Sn6Se2Te3S in C2 by PET-MAD-S 1.6 (machine-learned potential) (remark: doubtful: the cells may differ in a second way, such as a distortion that only some of them made, so their differences needn't come from the stated change) -> highest zone-centre vibration of the computed cell 179.7 cm⁻¹
BeS in P42/mnm, uniaxially strained by +1% along [001] by LDA -> volume 14.6 Å³/atom
MgIn2Se4 in I-4 by PET-MAD-S 1.6 (machine-learned potential) -> formation energy -0.93 eV/atom
ordered ZrS1.5Te0.5 in P3m1, biaxial ε∥ = +0.5%, (0001) plane by rVV10 -> density of states within about 0.2 eV of the Fermi level 0.265 states/eV per atom, energy relative to the unstrained cell 0.387 meV/atom, mean in-plane stress, positive in tension 0.563 GPa
SnHg3SeTe3 in R3m by PBEsol -> formation energy -0.15 eV/atom
NiAs-type NbS in P63/mmc, biaxial ε∥ = +1.5%, (10-10) plane by LDA -> density of states within about 0.2 eV of the Fermi level 0.663 states/eV per atom, mean Fermi velocity 5.128 10⁵ m/s, energy relative to the unstrained cell 6.491 meV/atom, mean in-plane stress, positive in tension 4.689 GPa
ordered Sn0.25Ge0.5Si0.25S2 in P-4 by PBEsol+D3(BJ) -> electron effective mass 0.57 m_e
ordered Cd0.6Zn0.4Se0.2S0.6Te0.2 in Cm by PBEsol -> shear modulus (Hill average) 20.56 GPa, Young's modulus (Hill average) 55.14 GPa, highest zone-centre vibration of the computed cell 311.9 cm⁻¹, energy of mixing from Cd3Zn2Se4Te and Cd3Zn2S4Te in the Imm2 structure 0.794 meV/atom, Poisson's ratio (Hill average) 0.341, longitudinal speed of sound in a polycrystal 4.042 km/s
Li2BaTe2 in P-3m1 by r²SCAN -> formation energy -1.56 eV/atom
ordered Cd0.6Zn0.4Se0.4Te0.6 in R3m, under biaxial strain of +1.5% in the (0001) plane, other dimensions fixed by HSE06 -> lowest optical phonon at the zone centre (negative if imaginary) 25.77 cm⁻¹
MgLu3O in Pm-3m by HSE06 (remark: without LO-TO splitting) -> highest zone-center phonon 352 cm-1
InGaAlSb3 in Pmm2 by r²SCAN -> volume 31.1 Å³/atom
CdVO3 in Cmcm by HISS -> calculated band gap 4.27 eV
WVSi2C4 in P3m1 by r²SCAN (remark: without LO-TO splitting) -> highest zone-center phonon 801 cm-1
MoPdZn2 in P4/mmm, keeping the NbPdZn2 lattice by r²SCAN -> mean distance to the nearest neighbour 2.673 Å, mean distance from the Mo site to its 12 nearest neighbours 2.824 Å
ZrPt5 in Cmmm by r²SCAN -> volume 16.0 Å³/atom
Cu3AgBr4Cl4 in C2/m by rVV10 -> density 4.290 g/cm³, mean distance to the nearest neighbour 2.407 Å, lattice constant a 13.73 Å, lattice constant b 6.995 Å, lattice constant c 7.159 Å, β of the conventional cell 121.2 °
LiNbOsSn in F-43m by HSE06 -> calculated band gap 0.91 eV
ZrRuSe in F-43m by PET-OMat-S (machine-learned potential) -> formation energy -0.61 eV/atom
Y2ScAlO6 in C2/m by OFR2 -> electron effective mass 0.97 m_e
YPt3P in P4mm, biaxial ε∥ = -3%, (001) plane by HSE06 -> volume 16.6 Å³/atom
TiFe2Ga in Fm-3m by PBEsol+DMFT -> largest lasting moment of a d shell in the paramagnet 0.611 μB, largest instantaneous moment of a d shell 1.856 μB, mass enhancement of the quasiparticles 1.731
Cs2SrCdBi2 in P-4m2 by PBEsol -> volume 41.8 Å³/atom
Sr2HfSnO6 in C2/m, keeping the Sr2TiSnO6 lattice by r²SCAN -> lowest optical phonon at the zone centre (negative if imaginary) 82.00 cm⁻¹, mean electronic relative permittivity 3.903, long-wavelength refractive index (mean over directions) 1.976
Cd4MnSe2Te3 in Imm2 by HSE06 (remark: not the ground state) -> formation energy -0.68 eV/atom
BaHfSb2O8 in P-3m1 by PBEsol+D3(BJ) -> bulk modulus 66 GPa
LaScAg2F8 in I4/mmm by BLYP (remark: doubtful) -> hole mass (harmonic mean over directions) 8.890 m_e
K4NiP2S8 in P-1 by PBEsol -> calculated band gap 1.20 eV
NbMoRuC in P-6m2 by r²SCAN+SOC -> formation energy -0.20 eV/atom
RuAlO4 in P21/c by CHGNet 0.3.0 (machine-learned potential) (remark: without LO-TO splitting) -> highest zone-center phonon 644 cm-1
ZrTeSeCl2 in Cm by HSE12 -> calculated band gap 1.13 eV
In2Ga5N7 in R3m by HSEsol -> volume 12.2 Å³/atom